The (010) surface of AgCdAlTe3 [Cm] (8.9 Å film) was studied in GGA-PBEsol, where its ionisation energy equals 5.27 eV.
The (100) surface of In2Ga2BAs5 [I-4m2] (7.9 Å film) was studied in DFT-LDA, where its electron affinity equals 4.65 eV.
The (110) surface of NbFeIrAl [F-43m] (4.3 Å film) was studied in GGA-PBEsol, where its average DOS within approximately ±0.2 eV of the Fermi level equals 0.683 states/eV per atom and its largest atomic spin magnetic moment equals 0.000 Bohr magnetons.
Within DFT-LDA, Co3PdFe [Cmcm] (remark: doubtful: it includes the strain energy of another functional's geometry) is found to have a ΔHf of 0.09 eV per atom.
Au substituting for B (site 1 of 2) in BN [P-6m2] (5.56% Au) was studied in PBEsol+SOC, where its total spin magnetic moment of the cell equals 1.948 Bohr magnetons, its largest atomic spin magnetic moment equals 0.405 Bohr magnetons and its magnitude of the largest atomic orbital magnetic moment equals 0.065 Bohr magnetons.
A (001) surface slab of CaRhSn2 (about 15 Å thick, with Ga for the outermost Sn) was studied in GGA-PBEsol, where its average DOS within approximately ±0.2 eV of the Fermi level equals 0.424 states/eV per atom.
The (001) surface of MgSc3Zn [Cmcm] (9.4 Å film) was studied in r²SCAN, where its average DOS within approximately ±0.2 eV of the Fermi level equals 1.139 states/eV per atom.
Within SevenNet-0 (machine-learned potential), Re substituting for Cu in PtCu3 [Pm-3m] (1 in 24) is found to have a substitution energy E_sub of 0.97 eV.
Ti4MoSi3 [Cmmm] was studied in HSE, where its average DOS within approximately ±0.4 eV of the Fermi level equals 0.553 states/eV per atom.
The (11-20) surface of BaScIrO6 [P312] (10.6 Å film) was studied in r²SCAN+rVV10, where its ionisation energy equals 5.74 eV.
Mn substituting for Cr in CrF5 [Pbcm] (1 in 4) was studied in rVV10, where its substitution energy E_sub equals 1.43 eV.
Within r²SCAN, substitutional Sn on the In site in CuIn [P63/mmc] (1 in 12) (remark: doubtful) is found to have an average DOS within approximately ±0.4 eV of the Fermi level of 0.377 states/eV per atom.
Substitutional Au on the Ni site in RhNi2Zn3 [P4/mmm] (1 in 8) was studied in AM05, where its average DOS within approximately ±0.4 eV of the Fermi level equals 0.398 states/eV per atom.
Within r²SCAN+rVV10, the (10-10) surface of Ni5Si [P-62m] (3.7 Å film) is found to have an average DOS within approximately ±0.2 eV of the Fermi level of 0.785 states/eV per atom, a spin polarization near EF of -51.18 % and a largest atomic spin magnetic moment of 0.606 Bohr magnetons.
Substitutional Si on the N site in CsC2N2I3 [Pmmn] (1 in 8) was studied in DD-RSH-CAM, where its calculated highest occupied to lowest unoccupied eigenvalue gap equals 2.531 eV, its total spin magnetic moment of the cell equals 1 Bohr magnetons and its largest atomic spin magnetic moment equals 0.338 Bohr magnetons.
The (110) surface of MgZn2Te3 [C2221] (17.7 Å film) was studied in HISS (remark: doubtful: it includes the strain energy of another functional's geometry), where its E_surf equals 0.48 J/m^2.
Within vdW-DF-cx, IrCoZn6 [Pmm2] is found to have an average DOS within approximately ±0.4 eV of the Fermi level of 0.431 states/eV per atom.
TiV2 [I4/mmm] was studied in PET-MAD-S 1.6 (machine-learned potential), where its lowest optical phonon frequency at Γ (imaginary shown as negative) equals 199.4 1/cm.
The (110) surface of ZrW4Mo5 [P4/mmm] (8.9 Å film) was studied in r²SCAN, where its E_surf equals 2.96 J/m^2.
Within HSEsol, the (100) surface of K3F2Br [Immm] (6.4 Å film) is found to have a calculated smallest valence-to-conduction band gap at the same k-point of 4.259 eV.
Rh12CoNi3 [P4/mmm] was studied in SevenNet-l3i5 (machine-learned potential), where its c44 equals 138.0 GPa and its VRH Poisson's ratio equals 0.340.
The (010) surface of Na2PtS2 [Immm] (9.9 Å film) was studied in rev-vdW-DF2, where its WF equals 4.83 eV.
Within GGA-PBEsol, the neutral Hf vacancy in HfFe4Al [F-43m] (24-atom cell, from the pure elements) is found to have an E_f of 4.60 eV.
The (10-11) surface of Pt7Ag6 [R-3m] (9.0 Å film) was studied in DFT-LDA, where its average DOS within approximately ±0.2 eV of the Fermi level equals 0.593 states/eV per atom.
The (001) surface of SrAg2GeS4 [I222] (11.4 Å film) was studied in HISS+SOC, where its ionisation energy equals 5.93 eV.
Mg3YZn3 [P63/m] was studied in PET-OMat-S (machine-learned potential), where its c11 equals 44.66 GPa, its c12 equals 44.63 GPa, its c13 equals 40.02 GPa, its c33 equals 94.89 GPa and its c44 equals 24.89 GPa.
Substitutional N on the O site (next to 1 Be) in K2BeO2 [P21/c] (1 in 16) was studied in r²SCAN (remark: doubtful), where its calculated largest energy gap near the Fermi level equals 1.999 eV.
Within PBEsol+D3(BJ), Bi4Sb2Se9 [P-1] (remark: doubtful: it includes the strain energy of another functional's geometry) is found to have a mixing enthalpy with respect to R-3m Bi2Se3 and R-3m Sb2Se3 of 2.934 meV/atom.
Within r²SCAN, ordered ZrIrAl0.5Ga1.5 [Cm] is found to have an atomic volume of 16.7 A^3/atom.
Within GGA-PBEsol, a (11-20) surface slab of BaSrPtSi (about 11 Å thick (on the ordered crystal's own axes), with K for the outermost Ba) is found to have a mean nearest-neighbour distance of 2.756 Å, a thickness d from the bottommost to the topmost atom of 9.391 Å and a first-neighbor distance from a substitutional site to the film's host atoms of 3.385 Å.
A (010) surface slab of MoPt5 (about 12 Å thick, with Au for the outermost Pt) was studied in v2-sregTM, where its WF equals 5.20 eV.
Zr6FeAs2 [P-62m] was studied in vdW-DF-cx, where its average DOS within approximately ±0.4 eV of the Fermi level equals 0.898 states/eV per atom.